Calculated properties

## monoclinic BeZn$_{3}$TeS$_{3}$ in Cm, No. 8
r²SCAN results
ΔH$_{f}$: -0.87 eV/atom

## L12 ZrIr$_{3}$
PBEsol results
ΔH$_{f}$: -0.74 eV/atom

## hexagonal LuCuSn in P6$_{3}$mc, No. 186
r2SCAN+SOC results
ΔH$_{f}$: -0.61 eV/atom

## tetragonal Ni$_{2}$CuSn in I$\bar{4}$m2, No. 119
PET-OMat-S (machine-learned potential) results
ΔH$_{f}$: -0.09 eV/atom

## orthorhombic BaAg$_{2}$SnTe$_{4}$ in I222, No. 23
r²SCAN results
ΔH$_{f}$: -0.66 eV/atom

## orthorhombic Ti$_{2}$TaMoSi$_{4}$ in Pmm2, No. 25
PBEsol results
ΔH$_{f}$: -0.45 eV/atom

## trigonal BaAg$_{2}$Te$_{2}$ in P$\bar{3}$m1, No. 164
mBEEF results
ΔH$_{f}$: -0.92 eV/atom

## hexagonal Ba$_{2}$MgCl$_{6}$ in P$\bar{6}$2m, No. 189
HSE06 results
ΔH$_{f}$: -2.33 eV/atom

## orthorhombic KCu$_{2}$NbS$_{4}$ in Ama2, No. 40
HSE06 results
ΔH$_{f}$: -0.98 eV/atom

## triclinic PdGe$_{2}$TeS$_{4}$Se in P1, No. 1
rev-vdW-DF2 results
remark: doubtful: it includes the strain energy of another functional's geometry
ΔH$_{f}$: -0.28 eV/atom

## tetragonal AgGaS$_{2}$
PBEsol results
ΔH$_{f}$: -0.52 eV/atom
expt.: formation enthalpy -302.8 kJ/mol (298 K, EMF)

## CsTl2TaO4 in Cm
N12 results
ΔH$_{f}$: -1.80 eV/atom

## monoclinic GaAl$_{3}$N$_{2}$As$_{2}$ in Cm, No. 8
HSE06 results
ΔH$_{f}$: -0.56 eV/atom

## orthorhombic Ag$_{3}$AsS$_{4}$ in Pmn2$_{1}$, No. 31
HSE06 results
ΔH$_{f}$: -0.18 eV/atom

## Ti2GaB3 in Imm2
r²SCAN results
ΔH$_{f}$: -0.61 eV/atom

## trigonal InGa$_{3}$P$_{3}$As in P3m1, No. 156
PBEsol results
ΔH$_{f}$: -0.30 eV/atom

## AgPF4 in P4/mmm
SevenNet-l3i5 (machine-learned potential) results
ΔH$_{f}$: -1.30 eV/atom

## trigonal Cr$_{3}$Co$_{4}$Ge$_{2}$ in P$\bar{3}$m1, No. 164
HSE06 results
remark: doubtful: the cell isn't fully relaxed
ΔH$_{f}$: 0.19 eV/atom

## tetragonal AgCu$_{2}$AlO$_{4}$ in I$\bar{4}$2m, No. 121
rVV10 results
remark: doubtful: it includes the strain energy of another functional's geometry
ΔH$_{f}$: -1.27 eV/atom

## trigonal Sc$_{2}$O$_{2}$Te in P$\bar{3}$m1, No. 164
HSE06 results
ΔH$_{f}$: -2.88 eV/atom

## monoclinic Cs$_{2}$Pb$_{2}$Br$_{3}$Cl$_{3}$ in Cm, No. 8
r2SCAN+SOC results
ΔH$_{f}$: -1.63 eV/atom

## monoclinic Hf$_{4}$AsPTe$_{4}$ in C2/m, No. 12
rev-vdW-DF2 results
remark: doubtful: it includes the strain energy of another functional's geometry
ΔH$_{f}$: -0.98 eV/atom

## trigonal In$_{2}$GaTe$_{3}$ in P$\bar{3}$m1, No. 164
SCAN results
remark: doubtful: it includes the strain energy of another functional's geometry
ΔH$_{f}$: -0.27 eV/atom

## cubic HfAuIn in F$\bar{4}$3m, No. 216
SCAN results
ΔH$_{f}$: -0.71 eV/atom